We ran RPBE//r2SCAN+rVV10 on (100)-oriented HfN with a clean surface (simulation cell with a 0.81 nm² cross-section parallel to the surface) and found that its work function Φ is 2.22 eV. When an adlayer of EtCp on Al/Ru-terminated RuAl(110) (1.01 nm² of surface per periodic cell) is calculated with rev-vdW-DF2, the work function at a coverage of 3.9 per nm² is 3.28 eV and the Δq_Bader per adsorbate (mean, negative for electron gain) at 3.9 nm⁻² is -0.99 e. When initially unpassivated rhodium (100) surface with iodine adsorbed to an areal density of 7.0 atoms/nm² (simulation cell with a 1.15 nm² cross-section parallel to the surface) is calculated with r2SCAN+rVV10 (remark: its electronic state is in doubt; r2SCAN+rVV10's magnetism here may be an artefact; this method missed its lab check on level shifts), the work function Φ is 3.83 eV and the work function shift with respect to the unmodified surface is -1.37 eV. When a free-standing 1.23 nm diameter [001] nanowire of TiSi2 (space group Cmcm) (30 atoms per repeat, as Ti10Si20) is calculated with PBEsol on rescaled r2SCAN geometries (remark: this method missed its lab check on elements' work functions), the work function is 3.97 eV. We ran RPBE on rescaled r2SCAN geometries on a free-standing 1.78 nm thick (110) film of ZrN (space group Fm-3m) (11 atomic layers) (remark: this method missed its lab check on elements' work functions) and found that its work function is 3.30 eV. When an unsupported nanowire of diameter 0.87 nm with its axis along [111], made of osmium monosilicide (space group Pm-3m) (24 atoms per unit cell, composition Os12Si12) is calculated with RPBE on rescaled r2SCAN geometries (remark: this method missed its lab check on elements' work functions), the work function is 4.80 eV. When an adlayer of EtCp on Co/Si-terminated CoSi2(110) (1.21 nm² cell) is calculated with rev-vdW-DF2 (remark: lies above a mixture of thinner and denser layers in rev-vdW-DF2), the work function at a coverage of 4.1 per nm² is 3.71 eV and the Δq_Bader per adsorbate (mean, negative for electron gain) at 4.1 nm⁻² is -0.59 e. We ran r2SCAN on an unsupported nanowire of diameter 0.49 nm with its axis along [2-1-10], made of Pt2Al3 (space group P-3m1) (5 atoms per unit cell, composition Al3Pt2) (remark: this method missed its lab check on elements' work functions; partly reconstructed from the ideal cut) and found that its work function is 4.07 eV. We ran rev-vdW-DF2 on a NH3 overlayer on Al-terminated D023-ZrAl3(110) (1.47 nm² of surface per periodic cell) and found that its work function at a coverage of 5.4 per nm² is 2.25 eV, its Δq_Bader per adsorbate (mean, negative for electron gain) at 5.4 nm⁻² is -0.21 e, its work function at a coverage of 6.1 per nm² is 2.30 eV and its Δq_Bader per adsorbate (mean, negative for electron gain) at 6.1 nm⁻² is -0.23 e. When an unsupported 1.84-nm-thick nanosheet with (100) faces, made of niobium phosphide (space group I41md) (number of atomic layers N = 11) is calculated with RPBE on rescaled r2SCAN geometries (remark: this method missed its lab check on elements' work functions), the work function is 4.46 eV. When initially unpassivated silver (111) surface with oxygen adsorbed to an areal density of 20.8 atoms/nm² (simulation cell with a 0.86 nm² cross-section parallel to the surface) is calculated with RPBE//r2SCAN+rVV10 (remark: a rebuilt layer, which a real surface needn't reach; r2SCAN+rVV10 missed its lab check on level shifts; the slab may be too thin), the work function Φ is 4.80 eV and the work function shift with respect to the unmodified surface is 0.54 eV.